First-principles data

VAu (P4/mmm); PET-OMat-S (machine-learned potential); formation energy: 0.05 eV/atom
SrZrSb2 (R-3m); DFT (PBEsol); formation energy: -0.84 eV/atom
Mn2CoIn (F-43m); DFT (PBEsol) (remark: doubtful); formation energy: 0.15 eV/atom
Ru4Ir3RhCo2 (C2); rMS-RPBEl (remark: doubtful: it includes the strain energy of another functional's geometry); formation energy: 0.05 eV/atom